Simulation summary

Formula	Symmetry	System	expt.	Method	Remark	Result
EuPd5	P6/mmm	+1% (0001) biaxial strain, out-of-plane dimension fixed	-	PET-OMat-S (machine-learned potential)	-	E_strain 2.782 meV atom⁻¹; direction-averaged in-plane stress σip (positive for tension) 2.315 GPa
Hf2VWC4	C2/m	-	-	SevenNet-0 (machine-learned potential)	without LO-TO splitting	highest Γ-point phonon frequency 675 cm⁻¹
C14H18Br2At2N2	P-1	at 4.5 GPa	-	r²SCAN	doubtful	electron band mass 3.61 m_e
V2Au3Zn	P4/mmm	-	-	LDA	-	DOS near EF (about ±0.4 eV) 0.967 states/eV per atom; maximum local spin moment 1.481 μB
ZrNi2Al5	I4/mmm	-	-	SCAN	-	DOS near EF (about ±0.2 eV) 0.300 states/eV per atom
rocksalt NaCl	-	(110)-plane biaxial strain: +1.5%	unstrained NaCl (Fm-3m): band gap = 8.97 eV	GW (G₀W₀@PBE)	-	theoretical Eg (direct) 7.912 eV
Fe3CoMnNi	P4mm	(001)-plane biaxial strain: -0.8%	-	PBEsol	-	V/N 11.0 Å³/atom
GaAl3BN5	R3m	-	-	PBEsol	-	V/N 9.8 Å³/atom
Sb4Te3	R-3m	-3% strain applied along the [11-20] axis	-	MACE-MPA-0 (machine-learned potential)	-	E_strain 3.475 meV atom⁻¹; uniaxial stress σ (positive in tension) -1.117 GPa
CaAuGa6	P4/mmm	+3% (001) biaxial strain, out-of-plane dimension fixed	-	MACE-MPA-0 (machine-learned potential)	-	E_strain 11.53 meV atom⁻¹; direction-averaged in-plane stress σip (positive for tension) 2.826 GPa
Sc2S2Te	Immm	+3% (001) biaxial strain, out-of-plane dimension fixed	-	PBEsol	-	electron band mass 0.63 m_e
C2H6Hg2O6S2	C2/c	at 1.5 GPa	-	MS0	doubtful	directionally averaged hole effective mass (harmonic mean) 1.812 m_e
ordered MoSe0.25Te1.75	P3m1	-	-	r2SCAN+rVV10	doubtful: two programs disagree under rev-vdW-DF2	electron band mass 0.74 m_e
Sr4Sn3O10	I4/mmm	-	-	MACE-MPA-0 (machine-learned potential)	-	frequency of the lowest Γ-point optical mode (negative values denote imaginary frequencies) 45.90 cm⁻¹
TiPtNi2Si4	Pm	uniaxially strained by -3% along [001], zero transverse strain	-	WC	-	DOS near EF (about ±0.2 eV) 0.557 states/eV per atom; E_strain 8.934 meV atom⁻¹; uniaxial stress σ (positive in tension) -7.238 GPa
Ga2Si2O7	C2/m	-2.4% strain applied along the [001] axis	-	TASK	-	directionally averaged hole effective mass (harmonic mean) 1.721 m_e